Simulation summary

r2SCAN meta-GGA run on monoclinic Al-Nb compound AlNb₄ [No. 12] finished: average nearest-neighbor distance at the 14-coordinate Al site = 3.030 angstrom